Simulation summary

interstitial O near the Al2O3/Ga-terminated GaAs(001) interface, 8.1 Å into the GaAs from interface 2, the lower cation-terminated (001) face of GaAs against Al2O3, bonded to 1 As + 1 Ga at charge 0, bonded to 4 Ga at charge -2
functional: HISS
remark: one site in one model; one charge is only metastable; the same calculation in HSE06 missed its lab check
transition level above valence band of GaAs (0/-1): 2.70 eV

•As≡Ga3 dangling bond with an added F, near the interface of HfO2 on GaAs(110), 1.1 Å deep in GaAs from interface 2, the bottom (110) face of GaAs in contact with HfO2
functional: r2SCAN
remark: one site in one model; a lower structure may be missing; the passivant doesn't stay bonded at the defect; the defect moves or rebonds away from this site; its depth differs with its charge; the same calculation in HSE06 missed its lab check
transition level above valence band of GaAs (-1/-2): 0.13 eV

interstitial H atom near the interface of Al0.25Ga0.75As strained in-plane to GaAs(001), 5.7 Å from interface 1 on the GaAs side, q = +1: bonded to 1 As and 1 Ga, q = -1: bonded to 1 Ga
functional: TASK
remark: one site in one model; a metastable level in HSE06; the same calculation in HSE06 missed its lab check
transition level above valence band of GaAs (+1/0): 1.22 eV